DFT results

Cu2Ti3O (space group P4132, #213), (001) surface, thickness t = 6.6 Å by MACE-MPA-0 (machine-learned potential) -> surface energy σ 1.91 J/m2